Boltzmann equation in r2SCAN run on orthorhombic calcium titanate [Pnma] finished: share of the lattice thermal conductivity that is tunnelling between modes at 300 K by the Boltzmann equation in r2SCAN = 40.55 %, ratio of the best direction's lattice thermal conductivity to the worst's at 300 K by the Boltzmann equation in r2SCAN = 1.12, lattice thermal conductivity in its worst direction at 300 K by the Boltzmann equation in r2SCAN = 3.09 W/(m K), mean width of the phonons, as a share of their frequency, at 300 K by the Boltzmann equation in r2SCAN = 6.29 %, mean lattice thermal conductivity in r2SCAN at 300 K = 3.22 W/(m K) [observed: thermal conductivity = 4.7 W/(m K) (298 K)]
HSE06 run on ZnPtO₃ [R3c] finished: computed band gap = 2.46 eV
r2SCAN run on Y2HfN3 [Immm] finished: formation energy = -1.96 eV/atom
HSE06 run on Sr₃InP₃ [Pnma] finished: lattice thermal conductivity in its best direction at 300 K by the Boltzmann equation in HSE06 = 2.95 W/(m K)
r2SCAN+rVV10 run on MnFeP₂ [Pmc2₁] finished: magnetic moment = 0.00 μB/atom
r2SCAN run on GdZrB₄(112̄4) slab [P6/mmm] finished: work function = 3.31 eV
r2SCAN run on HgNiO₂ [R3̄m] finished: bulk modulus = 131 GPa
r2SCAN+U run on calcite-type vanadium borate (remark: without LO-TO splitting) finished: highest zone-center phonon = 1214 cm-1
r2SCAN+rVV10 run on In2Sn3S7 [P21/m] finished: formation energy = -0.60 eV/atom
r2SCAN run on SrAu2Al2 [P4/nmm], (100) surface finished: work function = 3.79 eV
phonons alone in r2SCAN, at 300 K run on B11 TiAg [P4/nmm] finished: mean free path of electrons at 300 K in r2SCAN, with any correction for spin-orbit coupling = 19.0 nm, phonon-limited resistivity at 300 K in r2SCAN, with any correction for spin-orbit coupling = 10.38 μΩ cm
HSE06 run on La₆Ge₃N₂ [I4/mmm] finished: computed band gap = 0.00 eV